DFT results

Q: What does r2SCAN+rVV10 give for tetragonal SnO (001) grown on aragonite-type LaBO3 (100)?
A: The interface separation energy is 0.344 J/m^2, the smallest cross-interface atomic separation is 2.85 angstrom and the interfacial dipole energy is 0.410 eV.

Q: What does r2SCAN+rVV10 give for Pnma SnS(100) on Pbcm TlF(100)?
A: The interface separation energy is 0.286 J/m^2, the smallest cross-interface atomic separation is 3.47 angstrom and the interfacial dipole energy is 0.209 eV.